With DFT-r2SCAN, we obtain for a (10-2)-oriented surface of BK₃N₂ [P2₁/c] a surface energy γ of 0.39 J/m².
With r²SCAN+rVV10, we obtain for a (010)-oriented surface of Ge₅S₄Se [P2₁/c] a surface energy γ of 0.25 J/m².
Calculations on the (010) surface of FeSbS [P21/c] (no spin) with r²SCAN+rVV10 yield a surface energy γ of 1.29 J/m².
Calculations on the (0001) surface of Zr5ZnSb3 [P63/mcm] with DFT-r2SCAN yield a surface energy γ of 1.50 J/m².